DFT results

## Nb$_{2}$Mo$_{3}$ (space group R$\bar{3}$m, No. 166)
rMS-RPBEl results
remark: doubtful: it includes the strain energy of another functional's geometry
formation energy: -0.12 eV per atom

## chalcopyrite AgGaS$_{2}$, C-on-Ga substitution, 1 in 8
DFT (r2SCAN) results
substitutional energy: 6.15 eV

## CdHg$_{2}$Se$_{3}$(0 1 0) (space group Cc, No. 9), 13.0 Å film
DFT (r2SCAN) results
ionization energy: 5.59 eV

## LiRuBi$_{2}$O$_{6}$ (space group R3, No. 146), neutral missing Bi atom (site 1 of 2), 30-atom cell, from the pure elements
vdW-DF-cx results
remark: not the ground state; doubtful: it includes the strain energy of another functional's geometry
E$_{f}$: 4.09 eV

## La$_{2}$Au(0 0 1) (space group Pnma, No. 62), 14.1 Å film
DFT (PBEsol) results
work function φ: 2.63 eV

## TaPd$_{2}$(0 0 1) (space group I4/mmm, No. 139), 4.2 Å film
HSEsol results
calculated bandgap energy: 0.00 eV

## Cd$_{3}$SnSe$_{4}$ (space group P4/mmm, No. 123)
DFT-LDA results
density of electronic states g(E) within roughly 0.4 eV on either side of the Fermi level: 0.168 states/eV per atom

## Ce2Si7 (space group Cmmm), (110) surface, 11.4 Å film
DFT (r2SCAN) results
E$_{surf}$: 1.05 J/m2